Formula, Case, Functional, Remark, Relative energy at path length s = 0.2 Å (initial state taken as zero) [meV per 4-atom cell], Relative energy at path length s = 0.48 Å (initial state taken as zero) [meV per 4-atom cell], Relative energy at path length s = 0.72 Å (initial state taken as zero) [meV per 4-atom cell], Relative energy at path length s = 0.93 Å (initial state taken as zero) [meV per 4-atom cell], Relative energy at path length s = 1.16 Å (initial state taken as zero) [meV per 4-atom cell], Relative energy at path length s = 1.37 Å (initial state taken as zero) [meV per 4-atom cell]
"an SnS-type monolayer of SnGeSSe (Ge and S above, Sn and Se below)", "uniform polarization reversal at fixed lattice, s is the path length over all atoms", r2SCAN+rVV10, not checked against measurements, 59.1, 171.1, 274.0, 416.1, 514.8, 407.8